Crystal; Case; Method; Theoretical band gap of the thin slab before the reaction step (surface states included) [eV]; Theoretical thin-slab band gap including surface states at the transition state [eV]; Theoretical thin-slab band gap with surface states for the product surface after any gaseous product has desorbed [eV]
α-cristobalite SiO2(101) with 4.9 single silanols per nm²; "reaction O-Ga(NMe2)2* + H2O → O-Ga(NMe2)(OH)* + HNMe2 (co-reactant's ligand exchange; following O-H* + Ga(NMe2)3 → O-Ga(NMe2)2* + HNMe2; the grafted Ga is bonded to one O and one OH of the surface), 1.63 nm² cell"; r2SCAN+rVV10; 4.44; 4.53; 4.85